First-principles data

Q: What does LDA give for MgCuRhSc (F-43m)?
A: The E_f is -0.49 eV atom⁻¹.